With PBEsol, we obtain for a (100) surface slab of LaAu2ZnAl (~8 Å thick, outermost Al replaced by Ge) a density of states within about 0.2 eV of the Fermi level of 0.585 states/eV per atom. With r2SCAN+rVV10, we obtain for a neutral W vacancy (next to 6 Te) in W2MoSe2Te4 (P3m1) (36-atom cell, from the pure elements) a formation energy of 2.39 eV. With PBEsol, we obtain for NaAgGaBO4 (I-4) (remark: doubtful) a hole mass (harmonic mean over directions) of 1.685 m_e. With r2SCAN+rVV10, we obtain for Sn_{Pb}⁰ in Pb2CdSn2S5 (C2/m) (30-site supercell, all Δμ = 0 relative to the elemental phases) a formation energy of 0.48 eV. Calculations on Ta substituting for Nb (next to 3 Nb, 1 Ru and 12 V) in Nb3V8Ru (R3m) (11.1% Ta) with HSE06 yield a density of states within about 0.4 eV of the Fermi level of 0.472 states/eV per atom. Calculations on the (11-20) surface of CsKCd2P2 (P-3m1) (6.6 Å film) with HLE17 yield an electron affinity of 3.31 eV. Calculations on Ru5PdGa6 (Immm) with r2SCAN yield a density of states within about 0.4 eV of the Fermi level of 0.604 states/eV per atom. Calculations on H2MoO3Cl2 (Pmn21) with GW (G0W0@r2SCAN) yield a calculated widest gap near the Fermi level of 4.339 eV and a calculated gap between filled and empty levels of 4.339 eV. With BLYP, we obtain for PdAg (P-6m2) a calculated band gap of 0.00 eV. With r2SCAN+rVV10, we obtain for the CoPd(11-20) surface (P-6m2) (t_film = 6.6 Å) a work function of 4.52 eV. With PET-OMat-S (machine-learned potential), we obtain for LaNiRhSn2 (P4/nmm) a volume of 21.2 Å³/atom. With BEEF-vdW, we obtain for Zr2Nb2CN (P4mm) a density of states within about 0.4 eV of the Fermi level of 0.735 states/eV per atom.